Computed values

amorphous Ga-Zn oxide (Ga:Zn = 5:1), O atom (bonded to 3 Ga; 3.23 Å from the defect) at interstitial H (charge -1; as H on metal; nearest metals Ga at 1.7 Å, Ga at 1.8 Å, Ga at 2.8 Å, Ga at 3.0 Å and Ga at 3.6 Å) | r²SCAN (remark: not checked against measurements; a learned potential made the glass; usually not the lowest form at this charge; includes a lasting rearrangement of the glass; without the cell's charged background, about 0.2 eV higher per unit of positive charge; with the core hole its sign may differ) | initial-state O 1s core-level binding energy shift relative to the O average in the defect-free film -0.26 eV | O 1s BE shift (initial state only, same atom, defective minus pristine) -0.60 eV
α-Al2O3 (1-102) surface without adsorbates, etch step *OH + *OH → *O + H2O(g) (H2O forming from OH and a neighbouring OH; once the site has reacted with 2 HF), lateral cell size: 1.22 nm² | RPBE//r2SCAN+rVV10 (remark: not checked against measurements; other bonds change too; the initial surface may have a lower form) | reaction energy (to the separated products, at the best site found) 1.66 eV
Ru(0001), with a quarter layer of O in hcp hollows (2×2), C atom (bonded to 4 C; one of 2 alike) of intact adsorbed 2,2,6,6-tetramethyl-3,5-heptanedione (enol), coverage 0.57 per nm² | PBEsol ΔSCF on r2SCAN+rVV10 geometries (remark: its lab check passed, but had no case like this) | E_B(C 1s) (E_F = 0, calibrated to one experimental line) 285.53 eV
Si0.75Ge0.25(001) with a pseudomorphic Si overlayer, Si atom (bonded to 3 Si at 2.36 Å and 1 Ge at 2.40 Å; 4.1 Å from the defect's centre; 7.6 Å into the Si0.75Ge0.25 from the interface) at interstitial H (charge +1; 8.2 Å into the Si0.75Ge0.25 from the interface) in a stack | HSE (remark: one small model of the interface) | silicon partial atomic charge (IAO scheme, ground state) 0.02 e
the gas-phase abstraction GaF3 + SiCl3 → GaF2 + SiCl3F | ωB97X-D3(BJ) | Ga–F interatomic distance for the bond that reacts in the first reactant 1.73 Å | Mayer bond order of the reacting Ga-F bond in the first reactant 1.06 | Ga Hirshfeld charge (first reactant) 0.83 e
CH3 adsorbed on Si-terminated IrSi(011) (axes b < a < c) precovered with 5.1 F per nm², periodic surface cell of 1.57 square nanometres | RPBE//rev-vdW-DF2 (remark: the same calculation in rev-vdW-DF2 missed its lab check on clean surfaces) | adsorption energy, with more negative values meaning stronger binding -1.36 eV | change in E_ads with respect to the pristine surface (positive = less strongly bound) 0.94 eV
gas-phase ion-pair formation e⁻ + Fe(CO)3(thf) → Fe(CO)2(thf)⁻ + CO⁺ + e⁻, thf: tetrahydrofuran | PBE0-D3(BJ)//ωB97X-D3(BJ) (remark: not checked against measurements; a ground state's spin is unsure) | reaction threshold energy from thermochemistry at 0 K 15.30 eV
a shorted capacitor of polar (Pca21) Hf0.5Zr0.5O2 (001) between Mo(110) electrodes, 8 cation planes thick, ordered alloy, bcc Mo strained to fit the film, abrupt single-domain model, polarization counted from cubic fluorite, polarized from bottom to top, with one added O atom between cation planes 6 and 7 from the bottom, one per 79 Å², neutral cell, planes counted from the interface that the polarization points away from | r2SCAN+rVV10 (remark: not checked against measurements) | cation ⟨q_Bader⟩ in cation layer 1 2.46 e | cation ⟨q_Bader⟩ in cation layer 2 2.67 e | cation ⟨q_Bader⟩ in cation layer 3 2.67 e | cation ⟨q_Bader⟩ in cation layer 4 2.67 e | cation ⟨q_Bader⟩ in cation layer 5 2.67 e | cation ⟨q_Bader⟩ in cation layer 6 2.67 e
amorphous SiO2 surface bearing 4.1 OH per square nanometre, etch step (*O)2SiF(OH) + HF(g) + NH3(g) → (*O)2SiF2 + H2O(g) + NH3(g) (HF replacing OH, with NH3 as the proton's relay), Si site with initial d(Si–F) = 1.59 Å and d(Si–O) = 1.59, 1.61, 1.63 Å, 1.45 nm² supercell | r2SCAN+rVV10 (remark: not checked against measurements; one patch of a glass that a learned potential made; one site of one small amorphous model; the reference surface relaxed to a lower form; the surface is metastable, as it has a lower form) | ΔE_rxn (separated reactants → separated products) -0.29 eV
unpassivated, adsorbate-free Ge(001) surface, 2×1, reaction In (second layer) + Ge (top layer) → In (top layer) + Ge (second layer) (direct exchange between the top two layers; the two bonded atoms swap places directly, with no adatom or vacancy to help), 2.56 nm² simulation cell | HSE06-D3(BJ)//r2SCAN+rVV10 (remark: not checked against measurements; its electronic state is in doubt; the reference surface relaxed to a lower form) | E_a, largest rise from a local minimum to a saddle point 0.97 eV | barrier of the reverse reaction, largest rise from a local minimum to a saddle point 1.44 eV
rutile titania (#136), palladium-on-titanium substitution (PdTi), charge -1, spin 1/2, about D2h symmetry, nucleus: Ti with 6 O at 1.88 to 2.01 Å, 2.91 Å from the atom with the most spin, mean of 2 alike | HSE (remark: hardly checked against measurements for such a metal) | principal value of A(⁴⁷Ti) with the smallest magnitude 0.74 MHz | principal titanium-47 hyperfine parameter of intermediate magnitude 0.81 MHz | principal value of A(⁴⁷Ti) with the largest magnitude 1.74 MHz | core spin-polarisation contribution to the ⁴⁷Ti Fermi contact term 1.04 MHz
β-Si3N4(0001) with 6.0 NH2 and 6.0 NH per nm², band of the C-H stretch of CH2 bonded to C and N (mixed with the symmetric C-H stretch of CH3 bonded to N; the lower in wavenumber of 2 such; 2 modes per cell) at the reacting site before the step N-Hf(NH2)(NEtMe)2* + NH3 → N-Hf(NH2)2(NEtMe)* + HNEtMe (earlier: Hf(NEtMe)4 binds at N-H and loses NEtMe as HNEtMe, then NH3 replaces the grafted group's NEtMe with NH2, releasing HNEtMe), 1.5 nm² cell | GGA-PBEsol | d_avg of the bonds involved in the stretching mode 1.117 Å